First-principles data

- GeO2, thin (101)-oriented layer, about 7 Å thick, with sulfur in place of the outermost oxygen: LDA average nearest-neighbor distance 1.942 Å, thickness between the outermost atoms 7.520 Å, nearest-neighbour distance from a substitution site to the rest of the slab 2.204 Å
- GeSiTi2 in No. 65, (010) slab, t_film = 6.5 Å: PBEsol average nearest-neighbor distance 2.613 Å, film thickness (nucleus to nucleus) 4.467 Å, closest atom–atom distance 2.598 Å